{"formula": "Ba6PtAu2Zn", "sg": "R3", "case": "neutral native Pt interstitial (Pt_i), periodic cell with 30 atoms", "xc": "HSE03", "DOS within ~0.4 eV of EF [states/eV per atom]": 0.649}
{"formula": "BaPd3Ga4", "sg": "P4/mmm", "case": "substitutional Au on the Pd site (Au_Pd) (8-fold site), 16.7% Au doping", "xc": "PBEsol", "DOS within ~0.4 eV of EF [states/eV per atom]": 0.440}
{"formula": "TiCoNiZn", "sg": "F-43m", "case": "neutral Zn-on-Ti antisite, 32-atom cell", "xc": "PBEsol", "DOS within ~0.4 eV of EF [states/eV per atom]": 0.724}
{"formula": "Nb3Mo13", "sg": "Pm-3m", "xc": "vdW-DF2", "DOS within ~0.4 eV of EF [states/eV per atom]": 0.545}
{"formula": "ZrV2Ga4", "sg": "I4/mmm", "case": "Ta substituting for Zr, 1 in 4", "xc": "rev-vdW-DF2", "DOS within ~0.4 eV of EF [states/eV per atom]": 0.503}
{"formula": "Fe13Ge3", "sg": "Pm-3m", "case": "substitutional Cr on the Fe site (Cr_Fe) (site 4 of 4), 7.69% Cr doping", "xc": "v2-sregTM", "remark": "doubtful", "DOS within ~0.4 eV of EF [states/eV per atom]": 0.811, "spin polarisation in the vicinity of the Fermi level [%]": -9.02, "total magnetic moment per cell [μB]": 21.84, "maximum spin magnetic moment on a single atom [μB]": 2.373}
{"formula": "CrNi14Cu", "sg": "P4/mmm", "xc": "PBEsol", "DOS within ~0.4 eV of EF [states/eV per atom]": 1.534, "spin polarisation in the vicinity of the Fermi level [%]": -32.06, "maximum spin magnetic moment on a single atom [μB]": 0.841}
{"formula": "CaPtSn", "sg": "P31m", "case": "neutral C interstitial (C_i), periodic cell with 27 atoms", "xc": "PBEsol", "DOS within ~0.4 eV of EF [states/eV per atom]": 0.472}
{"formula": "Y3Mn3S8", "sg": "R-3m", "case": "neutral Mn vacancy defect (Vac_Mn) (4-fold site), periodic cell with 28 atoms", "xc": "r2SCAN", "remark": "not the ground state", "DOS within ~0.4 eV of EF [states/eV per atom]": 0.192, "spin polarisation in the vicinity of the Fermi level [%]": 93.12, "total magnetic moment per cell [μB]": 21, "maximum spin magnetic moment on a single atom [μB]": 4.285}
{"formula": "Cu2I3", "sg": "Cc", "case": "substitutional Zn on the Cu site (Zn_Cu) (site 2 of 2), sublattice concentration 1/12", "xc": "PBEsol+D3(BJ)", "DOS within ~0.4 eV of EF [states/eV per atom]": 0.857}
{"formula": "Co2GaGe2", "sg": "P-3m1", "case": "neutral native Ga interstitial (Ga_i), periodic cell with 30 atoms", "xc": "mBEEF", "DOS within ~0.4 eV of EF [states/eV per atom]": 0.359}
{"formula": "Ta2NbW5Ge2Si14", "sg": "P4mm", "case": "far configuration", "xc": "r2SCAN", "DOS within ~0.4 eV of EF [states/eV per atom]": 0.218, "E(pair) − E(isolated defects) [eV]": -0.018}
{"formula": "La4SnPTe2", "sg": "P2/m", "case": "neutral La vacancy defect (Vac_La) (next to 2 P, 1 Sn and 3 Te), periodic cell with 32 atoms", "xc": "r2SCAN", "DOS within ~0.4 eV of EF [states/eV per atom]": 0.248}
{"formula": "Hf5Ti2C7", "sg": "C2/m", "case": "substitutional Si on the C site (Si_C) (site 2 of 4), sublattice concentration 1/21", "xc": "HSE12s", "DOS within ~0.4 eV of EF [states/eV per atom]": 0.122}
{"formula": "Ir3PtGe4", "sg": "Pm", "case": "neutral Ge interstitial, 32-atom cell", "xc": "HSE06", "DOS within ~0.4 eV of EF [states/eV per atom]": 0.128}
{"formula": "Ta4WTiC6", "sg": "P3m1", "xc": "HSE06", "DOS within ~0.4 eV of EF [states/eV per atom]": 0.248}
{"formula": "beta-MoB2", "sg": "R-3m", "case": "Zn substituting for Mo, 1 in 8", "xc": "HSE06", "DOS within ~0.4 eV of EF [states/eV per atom]": 0.176}
{"formula": "Sc5NO5", "sg": "C2/m", "xc": "HSE06", "DOS within ~0.4 eV of EF [states/eV per atom]": 0.209}
{"formula": "Pd5CuGa6", "sg": "C2/m", "case": "neutral antisite Cu on the Pd sublattice (Cu_Pd) (site 3 of 3), periodic cell with 36 atoms", "xc": "WC", "remark": "doubtful: the average over energy may be far from the value at the Fermi level itself, and can even change the other way", "DOS within ~0.4 eV of EF [states/eV per atom]": 0.284}
{"formula": "Ba2Au3Zn4Ge", "sg": "P-4m2", "case": "substitutional Ag on the Au site (Ag_Au) (5-fold site), 6.67% Ag doping", "xc": "BLYP", "DOS within ~0.4 eV of EF [states/eV per atom]": 0.479}
{"formula": "Ni6TiSi4", "sg": "P-6m2", "xc": "r2SCAN-L", "DOS within ~0.4 eV of EF [states/eV per atom]": 0.535}
{"formula": "Zr3Ti2Sb3", "sg": "P63/mcm", "case": "W substituting for Ti, 1 in 8", "xc": "OFR2", "DOS within ~0.4 eV of EF [states/eV per atom]": 0.882}
{"formula": "orthorhombic Pt3Si", "case": "substitutional Al on the Si site (Al_Si), sublattice concentration 1/8", "xc": "PBEsol", "DOS within ~0.4 eV of EF [states/eV per atom]": 0.341}
{"formula": "La5Zn2Sn", "sg": "I4/mcm", "case": "Cu substituting for Zn, 1 in 8", "xc": "PBEsol", "DOS within ~0.4 eV of EF [states/eV per atom]": 1.250}